DFT results

pristine (111) facet of Cu, ordered monolayer of the alkyne C12H5F17 (R-C≡CH → RCC* + ½ H2, R = 1H,1H,2H,2H-perfluorodecyl), packing density 3.04 molecules/nm², 1 per supercell by r2SCAN+rVV10 on rev-vdW-DF2 geometries (remark: not checked against measurements) -> reaction energy per molecule relative to the uncoated surface and gas-phase molecules (negative = favorable) -1.84 eV, Φ_bare 4.94 eV
unmodified ZrO2(-111) in the monoclinic phase, ordered monolayer of the amine C18H39N (R-NH2 → RNH2*, R = octadecyl), packing density 4.51 molecules/nm², 2 per supercell by optB88-vdW on rev-vdW-DF2 geometries (remark: not checked against measurements) -> reaction energy per molecule relative to the uncoated surface and gas-phase molecules (negative = favorable) -3.09 eV
pristine (110) facet of W, ordered monolayer of the sulfonic acid C12H26O3S (R-SO3H → RSO3* + ½ H2, R = dodecyl), packing density 3.54 molecules/nm², 1 per supercell by rev-vdW-DF2 (remark: not checked against measurements) -> reaction energy per molecule relative to the uncoated surface and gas-phase molecules (negative = favorable) -3.29 eV, ΔE_rxn per unit area (vs uncoated surface + gas, negative if exothermic) -11.6 eV/nm², Φ_bare 5.07 eV
clean Cu2O(111), ordered monolayer of the carboxylic acid C12H24O3 (R-COOH → RCOO* + H*, R = 11-hydroxyundecyl, H* on a surface anion), packing density 3.23 molecules/nm², 1 per supercell by rev-vdW-DF2 (remark: not checked against measurements; a non-stoichiometric surface may be more stable; protons moved, so the layer isn't quite the equation's product; includes a rearrangement of the surface) -> reaction energy per molecule relative to the uncoated surface and gas-phase molecules (negative = favorable) -2.42 eV, ΔE_rxn per unit area (vs uncoated surface + gas, negative if exothermic) -7.8 eV/nm²